At the r2SCAN+rVV10 level, 1T-TiSe2 (P-3m1, No. 164) ((0001)-plane biaxial strain: -0.8%) shows a lowest zone-centre optic mode frequency (negative when imaginary) of 144.7 cm-1.
At the GGA-PBEsol level, TiHfPb2O6 (Amm2, No. 38) shows a lowest zone-centre optic mode frequency (negative when imaginary) of 19.52 cm-1.
According to PET-OMat-S (machine-learned potential), a nanosheet of TaHfSe4 (biaxially strained in plane by +3%) has a lowest zone-centre optic mode frequency (negative when imaginary) of 61.07 cm-1.
According to r²SCAN, WS3 (Pm-3m, No. 221) ((001)-plane biaxial strain: +4.5%) (remark: doubtful) has a lowest zone-centre optic mode frequency (negative when imaginary) of -183.2 cm-1.
At the GGA-PBEsol level, Zn2SSe (P3m1, No. 156) ((0001) plane strained biaxially by +4.5%, remaining dimensions unchanged) shows a lowest zone-centre optic mode frequency (negative when imaginary) of 34.44 cm-1.
At the PET-OMAD-S (machine-learned potential) level, Ge2Sb2STe4 (Cm, No. 8) shows a lowest zone-centre optic mode frequency (negative when imaginary) of -138.2 cm-1.
According to PET-MAD-S 1.6 (machine-learned potential), AlTi4N3 MAX phase ((0001)-plane biaxial strain: +1%) has a lowest zone-centre optic mode frequency (negative when imaginary) of 70.75 cm-1.
At the PET-OMat-S (machine-learned potential) level, PbCdSeTe (R3m) (-0.8% uniaxial strain along [0001]) shows a lowest zone-centre optic mode frequency (negative when imaginary) of 45.30 cm-1.
At the MACE-MPA-0 (machine-learned potential) level, Ta2RuFe (P4/mmm) shows a lowest zone-centre optic mode frequency (negative when imaginary) of 87.32 cm-1.
According to CHGNet 0.3.0 (machine-learned potential), W2HgMgO8 (P2, No. 3) has a lowest zone-centre optic mode frequency (negative when imaginary) of 44.53 cm-1.
According to EAM (force field), MoCuAl10 (R-3) has a lowest zone-centre optic mode frequency (negative when imaginary) of 61.95 cm-1.
According to MACE-MPA-0 (machine-learned potential), GaInCdTe4 (P222, No. 16) has a lowest zone-centre optic mode frequency (negative when imaginary) of 40.13 cm-1.
According to GGA-PBE, a nanosheet of SnTe2 has a lowest zone-centre optic mode frequency (negative when imaginary) of 68.12 cm-1.
According to GGA-PBEsol, Sn2Mo (P6222, No. 180) has a lowest zone-centre optic mode frequency (negative when imaginary) of 84.95 cm-1.
According to MACE-MPA-0 (machine-learned potential), ScAgPBr (R3m, No. 160) has a lowest zone-centre optic mode frequency (negative when imaginary) of 81.13 cm-1.
According to DFT-LDA, NiO (P42/mmc, No. 131) (-2% uniaxial strain parallel to [100]) has a lowest zone-centre optic mode frequency (negative when imaginary) of 223.9 cm-1.
At the GFN1-xTB (tight binding) level, Al2GaIn2P5 (R3m, No. 160) shows a lowest zone-centre optic mode frequency (negative when imaginary) of 35.28 cm-1.
According to DFT-LDA, AlTlCu (Fmmm, No. 69) has a lowest zone-centre optic mode frequency (negative when imaginary) of 28.44 cm-1.
At the PET-OMat-S (machine-learned potential) level, FeAlLa2O6 (P4/mmm, No. 123) shows a lowest zone-centre optic mode frequency (negative when imaginary) of 73.88 cm-1.
According to PET-MAD-S 1.6 (machine-learned potential), PbGeSi4 (Imm2, No. 44) has a lowest zone-centre optic mode frequency (negative when imaginary) of 65.84 cm-1.
At the GGA-PBE level, Mo2TaNb (Fm-3m, No. 225) shows a lowest zone-centre optic mode frequency (negative when imaginary) of 182.5 cm-1.
According to PET-OMat-S (machine-learned potential), TiN (-2% uniaxial strain parallel to [001]) has a lowest zone-centre optic mode frequency (negative when imaginary) of 474.4 cm-1.
At the PET-MAD-S 1.6 (machine-learned potential) level, TiHfN2 (C2/m, No. 12) shows a lowest zone-centre optic mode frequency (negative when imaginary) of 123.3 cm-1.
At the PET-OMAD-S (machine-learned potential) level, AlGa2In3Sb6 (C222, No. 21) shows a lowest zone-centre optic mode frequency (negative when imaginary) of 44.42 cm-1.